CaPtGa in P-6m2, (11-20) surface, 6.4 Å film | PBEsol | surface energy 1.2 J/m²
HfTl2Se3(010) slab in P2_1/m, slab thickness = 5.9 Å | HSE06 | surface energy 0.3 J/m²
As2OSeS in C2/m | r2SCAN+rVV10 | hole mass (harmonic mean over directions) 0.625 m_e
Al3Zr2, (110)-oriented slab, film thickness ~9 Å, {210}-oriented with respect to the parent cubic axes, Sn in place of the outermost Al | LDA | work function 4.0 eV
NiAuIn2, (11-20) film, about 8 Å thick, with Ag for the outermost In | MGGAC | density of states within about 0.2 eV of the Fermi level 0.392 states/eV per atom
RuLaBa2O6 in R-3, carbon at the oxygen position, 1-in-18 replacement | PBEsol (remark: not the ground state) | calculated gap between filled and empty levels 0.000 eV
ordered In0.625Ga0.375Se0.625S0.375 in P3m1, mercury at the gallium position (site 2 of 3), 11.1% Hg-doped | rVV10 (remark: doubtful) | net spin moment of the cell 0.103 μB | largest spin moment on one atom 0.009 μB
ZnMg4Ca2 in R-3m | PET-MAD-S 1.6 (machine-learned potential) | formation energy -0.1 eV per atom